## Y2CdCl8 in C2/m
hybrid DFT (HSE06) results
theoretical bandgap energy: 5.03 eV